Task: estimate the DFT-HSE06 result for the scandium–strontium complex (Sc_Hf–Sr_Hf) in monoclinic HfO2 in P2_1/c.
Answer: binding energy of the complex (E_F = E_v + E_g/2, energy cost of separating the pair) -0.33 eV and binding energy of the complex (n-type limit, E_F = E_c, energy cost of separating the pair) -0.33 eV

Task: estimate the DFT-r2SCAN result for the arsenic–germanium complex (As_Si–Ge_Si) in 4H-SiC.
Answer: binding energy of the complex (As_Si⁺ + Ge_Si⁰ → (As_Si-Ge_Si)⁺, energy cost of separating the pair) 0.00 eV